First-principles data

α-quartz silica (space group No. 154), Si-site Sc, charge 0, spin 1/2, about C1 symmetry, nucleus: O with 1 Si at 1.59 Å and 1 Sc at 1.91 Å, 2.94 Å from the atom with the most spin by DD-PBE0 on HSE06 geometries (remark: HSE06, which gave the structure, may spread the hole too far) → isotropic hyperfine parameter a for ¹⁷O -7.78 MHz, uniaxial hyperfine constant b of the oxygen-17 nucleus (A∥ = a + 2b) -5.37 MHz, atomic spin population (Voronoi partitioning) 0.029 electrons
monoclinic hafnium oxide (space group No. 14), defect pair of Hf-site Ti and an O vacancy, charge -2, spin 1, on the O site with 4 Hf at a mean 2.20 Å, about C1 symmetry, nucleus: O with 2 Hf at 1.98 to 2.04 Å and 1 Ti at 2.17 Å, 2.17 Å from the atom with the most spin by DD-PBE0 on HSE06 geometries → isotropic hyperfine parameter a for ¹⁷O 2.46 MHz, uniaxial hyperfine constant b of the oxygen-17 nucleus (A∥ = a + 2b) -0.66 MHz, atomic spin population (Voronoi partitioning) 0.035 electrons
theta-alumina, Al vacancy, charge -2, spin 1/2, on the Al site with 4 O at a mean 1.77 Å, about Cs symmetry, nucleus: O with 4 Al at 1.80 to 2.07 Å, 2.62 Å from the atom with the most spin, mean of 2 alike by PBEsol on HSE06 geometries → isotropic hyperfine parameter a for ¹⁷O -4.65 MHz, uniaxial hyperfine constant b of the oxygen-17 nucleus (A∥ = a + 2b) -7.25 MHz, ¹⁷O CQ -0.87 MHz, atomic spin population (Voronoi partitioning) 0.042 electrons